crystal & space group & system & theory & remark & mean electron effective mass [m_e] & measured \\
\hline
orthorhombic GeO₆Si₂ & C222, #21 & - & DFT-LDA & - & 0.54 & - \\
cinnabar (HgS) & - & -3% biaxial strain in the (0001) plane & revPBE+D3(BJ) & - & 0.66 & unstrained HgS (zinc blende, F-43m): electron mass 0.05 m_e \\
wurtzite CSn & - & -0.75% biaxial strain in the (0001) plane & DFT (PBEsol) & - & 0.10 & - \\
trigonal C₄HfSi₃ & P3m1, #156 & at 15 GPa & LAK & doubtful & 0.81 & - \\
orthorhombic HgMgTe₃Zn & Imm2, #44 & +2% biaxial strain in the (001) plane & AM05 & - & 0.07 & - \\
monoclinic Pb₃SSe₄Sn₂ & Cm, #8 & - & r2SCAN meta-GGA & doubtful: the gap is so narrow that the bands may be inverted & 0.13 & - \\
orthorhombic HfO₈SiTi₂ & Pmmm, #47 & at 5 GPa & r2SCAN meta-GGA & - & 1.05 & - \\
arsenopyrite (AsFeS) & - & -2.25% biaxial strain in the (001) plane & r2SCAN meta-GGA & - & 2.01 & - \\
matlockite-type SrFCl & P4/nmm & +3% uniaxial strain along [100] & DFT (PBEsol) & - & 0.55 & - \\
hexagonal Ca₃SeTe₂ & P6̄m2, #187 & - & PBEsol+D3(BJ) & - & 0.45 & - \\
wurtzite MgTe & - & +2% uniaxial strain along [1-100] & r2SCAN+rVV10 & - & 0.19 & - \\
ScTaO4 & Cmmm & - & DFT (PBE) & doubtful & 0.86 & - \\
orthorhombic HfO₈Si₂Zr & Immm, #71 & - & r2SCAN meta-GGA & - & 0.60 & - \\
GeSi3 & P3m1 & +1.5% biaxial strain in the (0001) plane & DFT (PBE) & doubtful & 0.12 & - \\
hexagonal MoSe₆Te₂W₃ & P6̄m2, #187 & - & rev-vdW-DF2 & doubtful: the gap is so narrow that the bands may be inverted & 0.76 & - \\
tetragonal K₂NbO₆Sb & P4/mmm, #123 & - & DFT (PBEsol) & - & 0.23 & - \\
orthorhombic Br₅CdClCs₂Sn & Amm2, #38 & on the lattice of Cs2PbSnBr5Cl & DFT (PBEsol) & - & 0.30 & - \\
BaCaHf2O6 & Amm2 & - & DFT (PBE) & - & 0.63 & - \\
SnSiSe4 & C2 & -4.5% biaxial strain in the (010) plane & DFT (PBE) & - & 0.42 & - \\
trigonal ordered Ga₀.₅Al₀.₅N & P3m1, #156 & +1.6% biaxial strain in the (0001) plane & GLLB-SC & - & 0.25 & - \\
Bi₂STe₂ & - & atomically thin sheet & r2SCAN meta-GGA & - & 0.11 & - \\
Rh2O3(II)-type In₂O₃ & - & +2.25% shear strain between [010] and [100] & BLYP & - & 0.12 & unstrained In2O3 (Ia-3): electron mass 0.3 m_e (crystalline) \\
GeSe & - & atomically thin sheet & r2SCAN+rVV10 & doubtful & 0.17 & - \\
NaBrF & I4/mmm & - & DFT-LDA & - & 0.60 & - \\